crystal  symmetry  system  experiment  functional  remark  result
rutile tin dioxide  P42/mnm  Zn(Sn) center, 1 in 8  undoped SnO2 (tetragonal, P42/mnm): band gap 3.6 eV  MVS  -  calculated largest Eg near the Fermi energy 2.225 eV; calculated energy of the lowest unoccupied state relative to the highest occupied state 0.000 eV
orthorhombic LuScCu2O2SeS  Imm2  -  -  DFT-PBEsol  -  cell volume per atom 14.3 Å3/atom
tetragonal indium arsenate (InAsO4)  I41/amd  neutral V(In) center, 36-atom cell  -  mTASK  doubtful  total spin moment per cell 3 μB
cubic Ba2ZnReO6  Fm-3m  neutral V(O) center, 40-atom cell  -  r2SCAN+rVV10  -  total spin moment per cell 6 μB; largest on-site spin moment 1.113 μB
8H-zinc sulfide  -  I(S) center (site 1 of 4), 1 in 32  undoped ZnS (8H, P63mc): band gap 3.83 eV  CAM-B3LYP  doubtful  calculated largest Eg near the Fermi energy 2.645 eV; total spin moment per cell 0.500 μB; largest on-site spin moment 0.042 μB
hexagonal ZrNi2Si (10-10)  P63/mmc  10.2 Å film  -  DFT-HSE06  -  density of electronic states g(E) within roughly 0.2 eV on either side of the Fermi level 0.477 states/eV per atom
ScCoH3  Cmcm  -  -  DFT-PBEsol  -  lowest optical phonon frequency at Γ (imaginary shown as negative) 175.4 cm-1
monoclinic Pd3Se4 (1 1 0)  C2/m  10.9 Å film  -  rMS-RPBEl  doubtful: it includes the strain energy of another functional's geometry  surface energy γ 0.29 J m-2
TiRh5  Cmmm  (100) surface, 5.7 Å film  -  vdW-DF3-opt1  -  density of electronic states g(E) within roughly 0.2 eV on either side of the Fermi level 1.488 states/eV per atom
tetragonal calcium tungstate (CaWO4)  I41/a  -  a = 5.24, c = 11.38 Å (scheelite), density 6.1 g/cm³ (scheelite, single crystal)  DFT-r2SCAN  -  cell length a 5.258 angstrom; c-axis lattice parameter 11.36 angstrom; density ρ 6.088 g/cm³; mean nearest-neighbour distance 1.906 angstrom; separation of the closest pair of atoms 1.799 angstrom
triclinic PtAu5Sn6Sb6  P1  far pair  -  DFT-r2SCAN  doubtful  density of electronic states g(E) within roughly 0.4 eV on either side of the Fermi level 0.466 states/eV per atom; defect pairing energy (negative when pairing is favourable) 0.011 eV
rhombohedral Y2Pt6P  R-3m  -  -  DFT-PBEsol  -  formation enthalpy -1.04 eV per atom
monoclinic Fe4Pt2Pd3 (1 0 0)  C2/m  8.0 Å film  -  PBEsol+SOC  -  density of electronic states g(E) within roughly 0.2 eV on either side of the Fermi level 1.092 states/eV per atom; largest on-site spin moment 3.132 μB; maximum absolute site-resolved orbital moment m_orb 0.145 μB
hexagonal Fe3Sn (10-10)  P63/mmc  13.9 Å film  -  DFT-HSE06  doubtful: it includes the strain energy of another functional's geometry  surface energy γ 1.07 J m-2
monoclinic WMoS2Se2  C2/m  isolated sheet, 3 layers  -  HSE06+D3  -  mean nearest-neighbour distance 2.427 angstrom; distance between the outermost atomic planes 16.36 angstrom; average interlayer distance d 6.574 angstrom
monoclinic Ti6CoCu5 (0 0 1)  C2/m  6.3 Å film  -  DFT-r2SCAN  doubtful  surface energy γ 1.86 J m-2